Crystal & Symmetry & System & Theory & Result \\
\hline
W3Ge2Si4 & Fmm2 & +1.2% uniaxial strain along [010] & DFT (PBEsol) & atomic volume 14 Å3/atom \\
LiScS$_2$ & No. 166 & -3% biaxial strain in the (0001) plane & r2SCAN meta-GGA & computed bandgap 1.6 eV \\
molybdenum disulphide (MoS$_2$) & - & sheet, -0.8% biaxial strain in its plane & DFT (PBEsol) & VBM depth below vacuum 5.9 eV \\
SnSi$_2$O$_6$ & No. 5 & - & PBE0 & computed bandgap 5.8 eV \\